Calculated properties

Ag2Bi2O2SSe [P4mm, no. 99], P dopant on a S site, 1 out of 4 by r2SCAN+D3(BJ) => maximum spin magnetic moment on a single atom 0.287 μB
TiCoGe [P31m] by WC => D(E) averaged from about 0.4 eV below to about 0.4 eV above EF 0.791 states/eV per atom, maximum spin magnetic moment on a single atom 0.004 μB
ScZrCu10 [Pmmm, no. 47] by r2SCAN+SOC => D(E) averaged from about 0.4 eV below to about 0.4 eV above EF 0.618 states/eV per atom
CaRhNiSi2 [I-4m2], neutral Si vacancy, 25-atom cell by DFT-r2SCAN => D(E) averaged from about 0.4 eV below to about 0.4 eV above EF 0.515 states/eV per atom
Y5P4S [I4/m, no. 87] by SevenNet-0 (machine-learned potential) (remark: without LO-TO splitting) => ω_max(Γ) 293 cm⁻¹
CsNiC2N2Br [I4/mmm, no. 139] by DFT (LDA) (remark: doubtful: it includes the strain energy of another functional's geometry) => heat of formation -0.34 eV atom⁻¹
InAl3B2P6 [P3m1], Pb substituting for Al (site 1 of 3), 1 in 9 by SevenNet-0 (machine-learned potential) => substitution energy E_sub 2.76 eV
Ta3Ti2V2C7 [R-3m, no. 166] by PET-OMAD-S (machine-learned potential) => heat of formation -0.73 eV atom⁻¹